Simulation summary

We ran PET-MAD-S 1.6 (machine-learned potential) on Cd2GeSe4 (I-4) and found that its formation energy from the elements is -0.57 eV/atom.

We ran r2SCAN+D3(BJ)-ATM on CaS2 (C2/c) (remark: without LO-TO splitting) and found that its maximum zone-center phonon frequency (no LO-TO splitting) is 455 cm-1.

We ran DD-RSH-CAM on Sr2ZnTe2F2 (P-4m2) and found that its theoretical direct gap Eg,dir is 3.298 eV.

We ran SevenNet-l3i5 (machine-learned potential) on Au2Ga2Te3Se (C2) (-2.4% biaxial strain in the (001) plane) and found that its lowest zone-centre optic mode frequency (negative when imaginary) is 11.93 cm-1.